1. SnGeSSe<sub>3</sub> [#6]: SCAN (remark: doubtful: it includes the strain energy of another functional's geometry) enthalpy of formation -0.2 eV/atom
2. W2GeSi3 [Cmmm]: r²SCAN+SOC (remark: doubtful: it includes the strain energy of another functional's geometry) enthalpy of formation -0.2 eV/atom
3. AlB2-type yttrium diboride [#191]: r2SCAN enthalpy of formation -0.6 eV/atom
4. Al3PAs2 [P3m1]: PET-OMAD-S (machine-learned potential) enthalpy of formation -0.5 eV/atom